{"compound": "RhPd3Pt4", "space_group": "I4/mmm", "method": "DFT (r2SCAN)", "sizes of spin moments (with spin-orbit coupling, Rh) [μB]": 0.39, "sizes of spin moments (with spin-orbit coupling, Pd) [μB]": 0.16, "sizes of spin moments (with spin-orbit coupling, Pt) [μB]": 0.12, "net spin moment (with spin-orbit coupling) [μB per formula unit]": 1.31}
{"compound": "BiCo₃O₈", "space_group": "#12", "method": "r²SCAN+U shifted to the HSE06 gap", "refractive index at 589 nm (at 20° from c)": 2.95, "refractive index at 589 nm (along b)": 3.00, "refractive index at 589 nm (at 52° from a)": 3.01}
{"compound": "K₂PbCdCl₆", "space_group": "#99", "method": "r²SCAN+rVV10", "distance to the next valence band [eV]": 1.20}
{"compound": "Hf₅Ti₅Ge₆", "space_group": "#38", "method": "DFT (r2SCAN)", "states at the Fermi level per eV per atom of its element (Hf 5d)": 0.44, "states at the Fermi level per eV per atom of its element (Ti 3d)": 0.88, "states at the Fermi level per eV per atom of its element (Ge 4s)": 0.004, "states at the Fermi level per eV per atom of its element (Ge 4p)": 0.058}
{"compound": "Rb₂MnSiTe₄", "space_group": "#121", "method": "r²SCAN+rVV10", "net moment [μB/atom]": 0.00}
{"compound": "AgNbO3", "space_group": "Cmcm", "method": "r²SCAN shifted to the HSE06 gap", "refractive index at 589 nm (along a)": 2.69, "refractive index at 589 nm (along b)": 2.71, "refractive index at 589 nm (along c)": 2.67}
{"compound": "Pd2Pt5Zn", "space_group": "I4/mmm", "method": "DFT (r2SCAN)", "states at Fermi level with spin-orbit coupling [per eV per atom]": 0.90}
{"compound": "LaNiAs", "space_group": "#109", "method": "DFT (r2SCAN)", "permittivity at 633 nm (ε1)": 2.9, "permittivity at 633 nm (ε2)": 15}
{"compound": "Co₅MnSe₈", "space_group": "#216", "method": "DFT (r2SCAN)", "net moment [μB/atom]": 0.14}
{"compound": "Rb3Ca2BiO6", "space_group": "C2/m", "method": "r²SCAN + SOC", "valence spin splitting [meV]": 0.00, "valence spin splitting coefficient α [eV Å]": 0.00, "conduction spin splitting [meV]": 0.00, "conduction spin splitting coefficient α [eV Å]": 0.00}
{"compound": "C₅H₆S₄", "space_group": "#15", "method": "r²SCAN + SOC", "valence spin splitting [meV]": 0.00, "valence spin splitting coefficient α [eV Å]": 0.00, "conduction spin splitting [meV]": 0.00, "conduction spin splitting coefficient α [eV Å]": 0.00}
{"compound": "Y₄Rh₃Ge", "space_group": "#25", "method": "DFT (r2SCAN)", "field gradient Vzz (Ge) [×10²¹ V/m²]": -0.76, "field gradient's asymmetry (Ge)": 0.18, "quadrupole coupling size (Ge) [MHz]": 3.61, "highest NQR line (Ge) [MHz]": 0.600}
{"compound": "C₁₆H₁₅ClN₂OS", "space_group": "#2", "method": "r²SCAN+rVV10", "mean Bader basin volume (C) [Å³]": 10.0, "mean Bader basin volume (H) [Å³]": 6.3, "mean Bader basin volume (O) [Å³]": 18.3, "mean Bader basin volume (N) [Å³]": 13.5, "mean Bader basin volume (S) [Å³]": 29.2, "mean Bader basin volume (Cl) [Å³]": 30.1}
{"compound": "MgCuSn", "space_group": "F-43m", "method": "DFT (r2SCAN)", "bulk modulus [GPa]": 74}
{"compound": "AgRhF₆", "space_group": "#2", "method": "r²SCAN shifted to the HSE06 gap", "refractive index at long wavelengths": 2.74, "electronic permittivity": 7.49, "refractive index at 589 nm": 2.27, "birefringence at long wavelengths": 0.883, "birefringence at 589 nm": 1.691, "onset of direct absorption at 1 per μm [eV]": 1.60}
{"compound": "HfVRh4Zn2", "space_group": "P4/mmm", "method": "DFT (r2SCAN)", "mean Bader charge (Hf) [e]": 1.73, "mean Bader charge (V) [e]": 1.27, "mean Bader charge (Rh) [e]": -0.89, "mean Bader charge (Zn) [e]": 0.28}
{"compound": "Bi₆SnSe₁₀", "space_group": "#166", "method": "r²SCAN+rVV10", "elastic constant (C11) [GPa]": 85.8, "elastic constant (C12) [GPa]": 24.7, "elastic constant (C13) [GPa]": 20.9, "elastic constant (C33) [GPa]": 38.3, "elastic constant (C44) [GPa]": 20.5, "elastic constant (C14) [GPa]": -10.4}
{"compound": "AgInF₄", "space_group": "#15", "method": "DFT (r2SCAN)", "electron mass (at 19° from a) [m_e]": 0.45, "electron mass (along b) [m_e]": 0.47, "electron mass (at 19° from the normal to the ab plane) [m_e]": 0.49}
{"compound": "fergusonite yttrium niobate", "method": "DFT (r2SCAN)", "bulk over shear modulus": 2.38, "longitudinal sound speed [km/s]": 6.52, "transverse sound speed [km/s]": 3.38, "mean sound speed [km/s]": 3.78, "Debye temperature [K]": 488, "minimum lattice thermal conductivity [W/(m K)]": 1.4}
{"compound": "PbS", "space_group": "P63mc", "method": "r²SCAN+rVV10 shifted to the HSE06 gap", "refractive index at long wavelengths": 3.32, "electronic permittivity": 11.0, "refractive index at 589 nm": 3.90, "birefringence at long wavelengths": 0.259, "birefringence at 589 nm": 0.326, "onset of direct absorption at 1 per μm [eV]": 1.07, "expt.": "PbS (Fm-3m): refractive index 3.91 (average index, visible light), electronic permittivity 17.2 (298 K)"}
{"compound": "YZnSn2", "space_group": "P4/nmm", "method": "DFT (r2SCAN)", "absorption of a small sphere in water (400 to 700 nm) [μm²/μm³]": 11, "absorption of a small sphere in water (700 to 1350 nm) [μm²/μm³]": 6.2}
{"compound": "Th₃WN₆", "space_group": "#36", "method": "r²SCAN shifted to the HSE06 gap", "refractive index at 589 nm (along a)": 2.71, "refractive index at 589 nm (along b)": 2.71, "refractive index at 589 nm (along c)": 2.76}
{"compound": "SrAu2Al3", "space_group": "C2/m", "method": "DFT (r2SCAN)", "resistivity times mean free path along worst axis [×10⁻¹⁶ Ω m²]": 28.1}
{"compound": "Ac(CN₂)F", "space_group": "#11", "method": "r²SCAN + SOC", "r2SCAN gap with the coupling [eV]": 3.92}